Simulation summary

When the Ga–Zn complex (GaIn–ZnIn) in bixbyite In2O3 in Ia-3, no. 206 (charge 0, spin 1/2, on the In site with 6 O at a mean 2.18 Å and the In site with 6 O at a mean 2.19 Å, about C1 symmetry, nucleus: In with 6 O at 2.13 to 2.31 Å, 2.31 Å from the atom with the most spin) is calculated with PBEsol on HSE06 geometries (remark: a lower, rearranged state exists), the indium-115 quadrupole coupling constant eQV_zz/h is 149 MHz and the net unpaired spin inside the atomic Voronoi polyhedron is -0.004 electrons.
When a near-interface As dangling bond with two As-Ga back bonds in Al2O3/As-terminated GaAs(001) (0.7 Å into the GaAs from interface 1, the upper As-terminated (001) face of GaAs against Al2O3, total charge -1, reaction: As-H + H in a bond of the channel → bare As + H2) is calculated with HISS (remark: one path at one site in one model; the bonds that change differ from those named; the H2 is bound to the site; an end point may not be fully relaxed; more than one step, with one saddle converged; the path dips below its end; not checked against measurements), the barrier height for the reverse reaction is 0.49 eV.
We ran PBE0-D3(BJ) on r2SCAN+rVV10 geometries on the reaction Si-O + HBr → Si-Br + H-O of one molecule with one Si-O bond in a-SiO2 with OH:Si = 1:6 (Si36O75H6 cell) (at one 1.64 Å bond picked for a low transition state, with the attacked Si bonded to 4 O, and the leaving O to 2 Si at an angle of 125° to the bond) (remark: the glass is a bond-switching model; the highest of 2 saddles; a higher saddle may lie on the way) and found that its calculated zone-centre energy gap of the cell at the reaction's saddle point is 6.79 eV.
We ran DFT-r2SCAN on a Bi dopant on a Hf site (BiHf) in HfSiO4 in I4_1/amd, no. 141 (charge -1, atom: Hf with 8 O at 2.09 to 2.36 Å, 3.6 Å from the defect) and found that its ground-state partial charge on hafnium from Bader analysis is 2.73 e and its defect-induced change in the Bader charge on hafnium is -0.01 e.
When 3C-SiC (space group F-43m) doped with 1.5×10²¹ cm⁻³ V occupying 3.12% of the Si sites (periodic array of neutral dopants, at the undoped r2SCAN lattice, site symmetry -42m, no spin-orbit coupling) is calculated with LAK on r2SCAN geometries (remark: not checked against measurements; another form is close in energy, and other methods may prefer it; one dopant per cell can't show mixed charge states), the number of free carriers per dopant atom in the host bands is 0.00.
We ran G0W0@ωB97X-D3(BJ)//ωB97X-D3(BJ) on gaseous HfF2(OH)2 (name: difluorodihydroxohafnium) (remark: not checked against measurements) and found that its binding energy of occupied level 7 counted down from the HOMO, degenerate levels counted once is 15.4 eV, its binding energy of occupied level 8 counted down from the HOMO, degenerate levels counted once is 17.5 eV, its binding energy of occupied level 9 counted down from the HOMO, degenerate levels counted once is 17.9 eV, its binding energy of occupied level 10 counted down from the HOMO, degenerate levels counted once is 30.9 eV and its binding energy of occupied level 11 counted down from the HOMO, degenerate levels counted once is 35.4 eV.
When an O atom (bonded to 4 In; 2.60 Å from the defect) at an O vacancy (charge 0; the missing O was bonded to 4 In; nearest metals In at 1.8 Å, In at 2.0 Å, In at 2.4 Å, In at 2.6 Å and In at 3.3 Å) in amorphous In-Ga oxide (In:Ga = 3:1) is calculated with HSE06 on r2SCAN geometries (remark: such values missed their lab check; a learned potential made the glass; it may ionize in a larger cell), the C_Q(¹⁷O) is -2.25 MHz.
When one adsorbed manganese atom at a step with a triangular microfacet (B type) on the (0001) surface of rhenium is calculated with DFT-PBEsol (remark: the same calculation in r2SCAN+rVV10 missed its lab check on barriers), the upper-terrace diffusion barrier (hopping) is 0.081 eV, the ledge diffusion barrier, hopping at the foot of the step is 0.180 eV, the step-descent barrier by hopping, from the upper step edge is 0.436 eV and the ES barrier for descent by hopping, E_saddle(step) − E_saddle(terrace) is 0.556 eV.
When CHCHCCHCHCHC adsorbed on Rh(100) is calculated with rev-vdW-DF2, the closest C(ads)–Rh(surf) contact is 2.01 Å and the longest intra-adsorbate C-C bond length is 1.46 Å.
We ran DD-RSH-CAM on a K dopant on an In site (KIn) in w-InN (remark: an unsure finite-size correction; a charge may not be stable; a lower state may be missing; this method missed its lab check) and found that its (4+/3+) transition level above the valence band is 0.18 eV and its (4+/3+) transition level below the conduction band is 0.50 eV.
When a Ni dopant on an Al site (NiAl) in α-Al2O3 in R-3c, no. 167 (charge 0, spin 1/2, about C1 symmetry) is calculated with PBEsol on HSE06 geometries, the total net spin on aluminum atoms is 0.01 electrons, the total net spin on nickel atoms is 0.73 electrons and the total net spin on oxygen atoms is 0.27 electrons.
We ran LAK on r2SCAN geometries on an O atom (bonded to 4 Zn; 3.57 Å from the defect) at an O vacancy (charge +2; the missing O was bonded to 1 In and 2 Zn; nearest metals In at 2.1 Å, Zn at 2.3 Å, Zn at 2.4 Å, Zn at 3.1 Å and Zn at 3.1 Å) in amorphous In-Zn oxide (In:Zn = 1:5) (remark: such values missed their lab check; a learned potential made the glass) and found that its C_Q(¹⁷O) is -2.43 MHz.
We ran rev-vdW-DF2 on r2SCAN+rVV10 geometries on one CH4 molecule in amorphous GeS2 (at one cell's lowest site, centred 3.28 Å from the nearest atom of the undisturbed glass, closest contact H to S 2.98 Å) (remark: not checked against measurements; a learned potential made the glass) and found that its ΔE_sol (free gas → dissolved state, negative if exothermic) is -0.28 eV.
When polar orthorhombic (Pca21) HfO2 with Gd on 6.25% of the cation sites and compensating vacancies on 1.56% of the O sites ((111) film at +1% biaxial strain, one quasi-random Hf30Gd2O63 cell, uniform polarization reversal with the polar and spacer layers swapping roles) is calculated with DFT-r2SCAN (remark: the same calculation in r2SCAN+rVV10 missed its lab check; another path to the same state is lower; real films switch at far lower fields), the intrinsic coercive field from the maximum slope of the switching path, forward is 13.2 MV/cm and the intrinsic coercive field from max. dE/dP along the path, backward switching is 12.0 MV/cm.
We ran LAK on r2SCAN geometries on an O atom (bonded to 1 In and 2 Ga at 1.88 to 2.17 Å) in a-InGaO (In:Ga = 1:1) (defect-free, quenched sample 8) (remark: such values missed their lab check; a learned potential made the glass) and found that its C_Q(¹⁷O) is 4.13 MHz.
When the gas-phase dissociative electron attachment e⁻ + SeH(NHtBu) → SeH + NHtBu⁻ is calculated with CCSD(T)//ωB97X-D3(BJ) (remark: not checked against measurements), the thermodynamic threshold energy at 0 K is 1.44 eV.
When vacancy-mediated Bi diffusion in TiSi in Pnma, no. 62 (on Si's site, paired with a vacancy of Si, axes b < c < a) is calculated with DFT-r2SCAN, the net Bader charge of the Bi atom in the transition state is -1.03 e, the m_Bi at the TS is 0.01 μB, the saddle-point relaxation volume is 20.1 Å3, the minimum Bi-Si distance at the transition state is 2.58 Å and the minimum Bi-Ti distance at the transition state is 2.74 Å.
We ran r2SCAN ΔSCF on HSE06 geometries on a Si atom (bonded to 1 O at 1.76 Å and 3 C at 1.81 Å; 0.0 Å from the defect's centre; 0.6 Å into the 4H-SiC from the interface) at a Si dangling bond (backed by three C) (charge +1; 0.6 Å into the 4H-SiC from the interface) in a stack of SiO2 on 4H-SiC(1-100) (remark: atoms' shifts narrowly missed their lab check; one small model of the interface; the frozen core made Si's shifts 12% too large in test molecules) and found that its Si 2p CLS vs. the mean BE inside defect-free 4H-SiC is 1.65 eV.
We ran r2SCAN on HSE06 geometries on the Li–Zn complex (LiAl–ZnAl) in wurtzite AlN (charge -1, spin 1, about Cs symmetry, nucleus: Al with 4 N at 1.87 to 1.91 Å, 1.91 Å from the atom with the most spin) (remark: the isotropic part lacks core polarization) and found that its isotropic component of the aluminum-27 hyperfine interaction is -12.1 MHz and its ²⁷Al anisotropic hyperfine constant b (A∥ = a + 2b) is 0.54 MHz.
When the gas-phase ion-pair formation e⁻ + TeH(hmds) → TeH⁻ + hmds⁺ (rearranged) + e⁻ (hmds: bis(trimethylsilyl)amido) is calculated with ωB97M-V//ωB97X-D3(BJ) (remark: not checked against measurements), the thermodynamic threshold energy at 0 K is 5.87 eV.
When a Cr dopant on a Ti site (CrTi) in tetragonal SrTiO3 in I4/mcm, no. 140 (charge 0, spin 1, about C1 symmetry, nucleus: O with 1 Ti at 1.90 Å, 1 Cr at 1.99 Å and 3 Sr at 2.68 to 2.77 Å, 1.99 Å from the atom with the most spin) is calculated with DD-PBE0 on HSE06 geometries (remark: some of the distortion may be the host's own), the isotropic hyperfine parameter a for ¹⁷O is 1.70 MHz, the electron–nuclear dipolar coupling constant T for ¹⁷O (A∥ = A_iso + 2T) is -1.75 MHz, the ¹⁷O quadrupole coupling constant is -2.32 MHz and the net unpaired spin inside the atomic Voronoi polyhedron is 0.002 electrons.
We ran PBEsol on rescaled r2SCAN geometries on the complex of substitutional Cu_Ni with off-centre O_Ni in NiAl in Pm-3m, no. 221 (CsCl type structure, 108-site supercell, 3.12 Å apart, on lattice sites 2.86 Å apart, sharing 2 host neighbours, O beside 4 Al and 1 Ni) (remark: not checked against measurements; may include binding to the vacancy beside O) and found that its pair binding energy (positive when binding is favorable) is -0.066 eV.
When an O atom (bonded to 4 In and 1 Ga at 2.22 to 2.39 Å) in a-InGaO (In:Ga = 2:1) (defect-free, quenched sample 7) is calculated with r2SCAN with semicore states (remark: such values missed their lab check; a learned potential made the glass), the C_Q(¹⁷O) is 2.14 MHz.
When the mean spectrum of 8 random O atoms in a-InZnO (In:Zn = 2:1) (defect-free, quenched sample 5, 1 eV broadening, energy scale calibrated to ZnO's measured peak) is calculated with r2SCAN with half a core hole (remark: such values missed their lab check; a learned potential made the glass), the oxygen K-edge XAS onset (0.25 Mb cross-section threshold) is 531.20 eV, the O K-edge absorption centroid position in the 528–548 eV window is 538.33 eV, the O K-edge XANES peak energy (peak 1 of 2) is 533.7 eV and the O K-edge XAS peak position (peak 2 of 2) is 536.3 eV.